Simulation summary

We ran r2SCAN meta-GGA on Al at the Σ17 (530)[001] symmetric tilt grain boundary in bcc Mo (one solute atom per 0.87 nm²) (remark: not checked against measurements) and found that its free-surface segregation energy from a substitutional site in bulk Mo (negative if bound) (solute at its most stable site on either fracture surface) is -1.21 eV.